Simulation summary

At the hybrid DFT (HSE06) level, SnHgCu2S2TeSe in #8 shows an E_form of -0.35 eV atom⁻¹.
At the SevenNet-l3i5 (machine-learned potential) level, NiRhIrHf in #47 shows an E_form of -0.70 eV atom⁻¹.
According to PET-OMat-S (machine-learned potential), MgCd5Se4Te2 in #156 has an E_form of -0.66 eV atom⁻¹.
At the DFT-PBEsol level, Pb3Mg2S5 in #166 shows an E_form of -0.88 eV atom⁻¹.
According to DFT-PBEsol, NbSi2C3 in #119 has an E_form of 0.10 eV atom⁻¹.
According to DFT-PBEsol, Cd2PbSSe2 in #164 has an E_form of -0.50 eV atom⁻¹.
At the DFT-PBEsol level, HfMg2Ge3O10 in #8 shows an E_form of -2.28 eV atom⁻¹.
According to WC, SnTiHf2C4 in #156 has an E_form of -0.01 eV atom⁻¹.
At the DFT (r2SCAN) level, NiPSe in Pmn21 shows an E_form of -0.33 eV atom⁻¹.
According to hybrid DFT (HSE06), Zr4In3 in P6/mmm has an E_form of -0.37 eV atom⁻¹.
At the DFT-PBEsol level, NiPt4Al5 in P4/mmm shows an E_form of -0.88 eV atom⁻¹.
According to DFT-PBEsol, PbSi4C5 in Imm2 has an E_form of 0.15 eV atom⁻¹.
According to hybrid DFT (HSE06), ordered Mg0.5Cd0.25Hg0.25Se in #6 has an E_form of -0.88 eV atom⁻¹.
According to DFT (r2SCAN), ordered PbS0.4Se0.6 in #71 has an E_form of -0.68 eV atom⁻¹.
According to r2SCAN+rVV10+SOC, Mg2Hg5S7 in R3m has an E_form of -0.68 eV atom⁻¹.
According to WC, ordered In0.25Ga0.75N in #25 (remark: doubtful: it includes the strain energy of another functional's geometry) has an E_form of -0.34 eV atom⁻¹.